Compound & Symmetry & Case & Theory & Remark & Cell volume per atom [Å³ per atom] \\
\hline
CuSbAs$_2$ & I$\bar{4}$2d & -3% biaxial strain in the (001) plane & SevenNet-0 (machine-learned potential) & doubtful: it relaxed to a cell whose proportions differ from the given one's by over 8% & 24.6 \\